Simulation summary

hydrogen-covered Si0.5Ge0.5 (001) surface with 2×1 periodicity, apart from the reaction site, with in-plane lattice constrained to silicon (ε = −2.0%), reaction SiHCl3(g) → SiHCl2* + Cl* (dissociative adsorption) at the two atoms of one dimer (bare Ge and bare Ge), 2.36 nm² cell by transition-state theory on HSE06-D3(BJ)//r2SCAN+rVV10 with a ωB97M-V cluster correction (remark: r2SCAN+rVV10 missed its lab check on barriers; one random arrangement of the alloy) → base-10 logarithm of the per-site rate (s⁻¹, per free site) of barrier crossing from the gas at 1 Torr and 400 °C 0.4, base-10 logarithm of the per-site rate (s⁻¹, per free site) of barrier crossing from the gas at 1 Torr and 600 °C 0.6, base-10 logarithm of the per-site rate (s⁻¹, per free site) of barrier crossing from the gas at 1 Torr and 800 °C 0.7, base-10 logarithm of the per-site rate (s⁻¹, per free site) of barrier crossing from the gas at 1 Torr and 1000 °C 0.9, log10 k_ads→TS (k in s⁻¹) at 400 °C 7.2, log10 k_ads→TS (k in s⁻¹) at 600 °C 8.2
Si(111):H (one H per top-layer Si), reaction Si-H* + ZrCl4 → Si-ZrCl3* + HCl (ligand exchange on a hydrogen-ended surface), 1.15 nm² cell by transition-state theory on HSE06-D3(BJ)//r2SCAN+rVV10 (remark: not checked against measurements) → log10 reaction rate (s⁻¹ per free site, from the gas, 1 Torr, 100 °C) -16.6, log10 reaction rate (s⁻¹ per free site, from the gas, 1 Torr, 200 °C) -12.8, log10 reaction rate (s⁻¹ per free site, from the gas, 1 Torr, 300 °C) -10.3, log10 reaction rate (s⁻¹ per free site, from the gas, 1 Torr, 400 °C) -8.5, log10 surface reaction rate constant (s⁻¹, from the adsorbed state, 100 °C) -12.6, log10 surface reaction rate constant (s⁻¹, from the adsorbed state, 200 °C) -7.3
α-cristobalite SiO2(101) with single silanols (one OH per surface Si) at 4.9 per nm², reaction O-SiH3* + N2H4 → O-SiH2(NHNH2)* + H2 (co-reactant's ligand exchange; following O-H* + SiH3(NiPr2) → O-SiH3* + HNiPr2; the grafted Si is bonded to one O of the surface), 1.63 nm² cell by transition-state theory on ωB97M-V//r2SCAN+rVV10 (remark: r2SCAN+rVV10 missed its lab check on barriers; a higher saddle may lie on the way) → base-10 logarithm of the per-site rate (s⁻¹, per free site) of barrier crossing from the gas at 1 Torr and 100 °C -8.5, base-10 logarithm of the per-site rate (s⁻¹, per free site) of barrier crossing from the gas at 1 Torr and 200 °C -6.7, base-10 logarithm of the per-site rate (s⁻¹, per free site) of barrier crossing from the gas at 1 Torr and 300 °C -5.6, base-10 logarithm of the per-site rate (s⁻¹, per free site) of barrier crossing from the gas at 1 Torr and 400 °C -4.7, log10 k_ads→TS (k in s⁻¹) at 100 °C -7.2, log10 k_ads→TS (k in s⁻¹) at 200 °C -3.2